We ran HSE on a neutral Se-site vacancy in cubic CsLiSeO4 [F-43m] (56-atom supercell, elemental reference states) (remark: doubtful: it includes the strain energy of another functional's geometry) and found that its defect formation enthalpy ΔHf is 11.9 eV. When tetragonal HfRhPtZn [I-4m2] is calculated with r²SCAN, the lattice constant a is 4.149 Å and the c-axis lattice parameter is 7.225 Å. We ran GGA-PBEsol on the (100) surface of CuBiS2 [Fdd2] (9.5 Å film) and found that its ionization potential is 4.5 eV. We ran r²SCAN on a Co substitutional on In in TlSe-type InGaTe2 (1/8 substitution) (remark: doubtful: the run may have ended in a false, metastable or unconverged electronic or spin state) and found that its total magnetic moment per cell is 2.003 Bohr magnetons and its maximum spin magnetic moment on a single atom is 2.172 Bohr magnetons. We ran r²SCAN on orthorhombic V5Ru6Si(0 1 0) surface [Cmmm] (19.0 Å slab) and found that its density of states within about 0.2 eV of the Fermi energy is 0.945 states/eV per atom. When Sn substituting for Sb (site 1 of 2) in Sc8BiSb5 [I-4] (1 in 10) is calculated with HSE (remark: doubtful: it includes the strain energy of another functional's geometry), the energy of substitution is 0.6 eV. When a neutral S-on-Te antisite (site 3 of 3) in triclinic Ga8Te3SeS4 [P1] (32-atom supercell, elemental reference states) is calculated with r2SCAN+D3(BJ) (remark: doubtful: it includes the strain energy of another functional's geometry), the defect formation enthalpy ΔHf is -0.6 eV. When a neutral Mg-site vacancy (4-fold site) in triclinic Mg2SiGeO6 [P1] (30-atom supercell, elemental reference states) is calculated with GGA-PBEsol, the defect formation enthalpy ΔHf is 5.8 eV. When A15 Mo(0 0 1) surface (5.6 Å slab) is calculated with r2SCAN+SOC, the density of states within about 0.2 eV of the Fermi energy is 1.332 states/eV per atom. We ran PBEsol+DMFT on a neutral Pt-site vacancy in tetragonal FePt4Ni4 [I4/mmm] (27 atoms per supercell) and found that its largest long-lived d-shell local moment in the paramagnetic state is 2.893 Bohr magnetons and its largest instantaneous d-shell moment m_inst is 3.038 Bohr magnetons. When tetragonal NbSiSe [P4/nmm] is calculated with HSE06+D3(BJ), the calculated Eg is 0.0 eV. When rhombohedral AgBiTe2 [R-3m] is calculated with r²SCAN, the calculated HOMO-LUMO gap is 0.099 eV. When a neutral Br-on-Ag antisite (4-fold site) in tetragonal CsAgBr2Cl [I4/mmm] (30 atoms per supercell) is calculated with SCAN (remark: doubtful: the moment doesn't fit the electron count, so bands are partly filled on this k-mesh), the total magnetic moment per cell is 0.517 Bohr magnetons and the maximum spin magnetic moment on a single atom is 0.064 Bohr magnetons. When orthorhombic SiGeO4 [C222_1] is calculated with r²SCAN, the volume is 14 A^3/atom. We ran HISS on a 2D sheet of orthorhombic HgSe [Pnma] (1L) and found that its electron band mass is 0.33 m_e. We ran BLYP on the (101) surface of Nb2Co2In [P4/mbm] (7.0 Å film) and found that its density of states within about 0.2 eV of the Fermi energy is 1.021 states/eV per atom. When tetragonal Ti4In2C(0 0 1) surface [I4_1/amd] (6.4 Å slab) is calculated with MS-B86bl, the calculated Eg is 0.0 eV. When a (110)-oriented film of TiRuRhZn (≈8 Å thick, Rh → Pd substitution at the outermost Rh sites) is calculated with GGA-PBEsol, the WF is 4.6 eV. When a neutral Te-on-Pd antisite (site 3 of 3) in trigonal Ti2Pd3Te8Se2 [P3m1] (45 atoms per supercell) is calculated with rVV10, the density of states within about 0.4 eV of the Fermi energy is 0.634 states/eV per atom. When LiBaBiCl6 [P312] is calculated with r²SCAN, the volume is 30 A^3/atom. We ran r²SCAN on a sheet of RuS and found that its density of states within about 0.4 eV of the Fermi energy is 0.291 states/eV per atom. When Pb6Sn4S6Te3Se [Cm] is calculated with HSE, the calculated Eg is 0.4 eV. We ran r²SCAN on a neutral Ga-on-P antisite in orthorhombic GaAl3PAs3 [Amm2] (64 atoms per supercell) and found that its average outward relaxation of the first-neighbor shell around the defect is 0.109 Å and its maximum displacement of a host atom from its unrelaxed position is 0.150 Å. We ran r²SCAN on Sn substituting for Sb in Ca6PdSb2 [P-62m] (16.7% Sn) and found that its density of states within about 0.4 eV of the Fermi energy is 0.591 states/eV per atom. We ran GGA-PBEsol on monoclinic Li8ZnCdN4 [P2/m] and found that its mean nearest-neighbour (NN) distance of zinc for a coordination number of 2 is 1.849 Å and its mean nearest-neighbour (NN) distance of cadmium for a coordination number of 2 is 2.043 Å. When a Br substitutional on C in rhombohedral Ti3AlC [R-3m] (1/7 substitution) is calculated with HSE, the energy of substitution is 5.4 eV. When tetragonal HfZrPd12In2 [I4/mmm] is calculated with GGA-PBEsol, the bulk modulus B0 is 184 GPa. We ran HSE on LiMg3Rh4Zn4 [Cm] and found that its density of states within about 0.4 eV of the Fermi energy is 0.249 states/eV per atom. When a neutral P-site vacancy (next to 3 Ga and 1 In) in monoclinic InGa5P6 [P2] (24 atoms per supercell) is calculated with SCAN+rVV10, the calculated HOMO-LUMO gap is 0.000 eV. When tetragonal WPt2Ni [I4/mmm] is calculated with r²SCAN, the density of states within about 0.2 eV of the Fermi energy is 0.638 states/eV per atom and the mean Fermi velocity ⟨vF⟩ is 3.697 10⁵ m/s. We ran HSE on a Ti substitutional on Ga (site 2 of 2) in monoclinic Ga2Se3 (1/12 substitution) (remark: doubtful: it includes the strain energy of another functional's geometry) and found that its energy of substitution is -0.8 eV. We ran r²SCAN on monoclinic RhPt8Al2(0 0 1) surface [C2/m] (5.9 Å slab) and found that its density of states within about 0.2 eV of the Fermi energy is 0.849 states/eV per atom.